Simulation summary

Crystal & System & Method & Remark & Result \\
\hline
a-GeSbSe (atomic ratio Ge:Sb:Se = 23:18:59) & - & r²SCAN+rVV10 & a learned potential made the glass & density 4.80 g/cm³ \\
a-In$_2$O$_3$ & Pt$_\text{In}$, mean over sites & r²SCAN & the same calculation in HSE06 failed its lab check; a learned potential made the glass; only 2 of 6 sites gave a value & transition level above valence band (-1/-2) 2.67 eV; transition level above valence band (-2/-3) 2.19 eV; transition level above valence band (-1/-3) 2.43 eV \\